r2SCAN+rVV10 run on Al(NMe2)3 adsorbed on hydroxylated monoclinic ZrO2(-111), with 4.5 bridging OH per nm², 0.75 intact molecules per nm² (remark: a bond of the surface opens) finished: shortest bond length between an N atom of the adsorbate and an Zr atom of the surface = 2.38 Å, shortest bond length between an Al atom of the adsorbate and an O atom of the surface = 1.84 Å, largest change in d(Al–N) from the free to the adsorbed molecule = 0.200 Å, largest change in d(C–N) from the free to the adsorbed molecule = 0.036 Å